Simulation summary

* amorphous InGaZnO4 (cooled at 3 K/ps), O atom (bonded to 2 In, 1 Ga and 1 Zn; 3.01 Å from the defect) at an O vacancy holding two H (charge 0; as two H on metals; the missing O was bonded to 2 In and 1 Ga; nearest metals Ga at 1.9 Å, In at 2.0 Å, In at 2.5 Å, Zn at 3.1 Å and Ga at 3.4 Å): LAK on r2SCAN geometries (remark: such values missed their lab check; a learned potential made the glass) ¹⁷O QCC (C_Q) 2.89 MHz